| Crystal | Space group | Method | Theoretical least direct gap [eV] |
|---|---|---|---|
| Ni2TiO4 | Fd-3m, No. 227 | r2SCAN+U | 3.61 |